* Zr (P63/mmc), N migration by the interstitial mechanism, at the highest saddle for diffusion in three dimensions, N next to 4 Zr: r²SCAN shortest nitrogen-zirconium distance 2.03 Å, distance from N to the nearest ideal Zr lattice site 1.82 Å, jump length of N 2.27 Å